{"compound": "Ag2SrSnCl6", "space_group": "R3", "method": "rev-vdW-DF2", "atomic volume [A^3/atom]": 27.7}